Computed values

Crystal, System, Functional, Remark, ΔBE(W 4f7/2) vs. gas-phase WF6 (reference W bonded to 6 F) [eV]
bare Ge(100) slab with p(2×2) dimer buckling, "W atom (bonded to 6 F, and to Ge of the surface) of intact adsorbed WF6, adsorbed at an areal density of 0.78/nm²", PBEsol ΔSCF on r2SCAN+rVV10 geometries, "not checked against measurements; partly dissociated, with a bond stretched by over 18%; less sure, as electrons probably drifted into a level that the hole pulls down; less sure for a transition metal in a compound", -4.94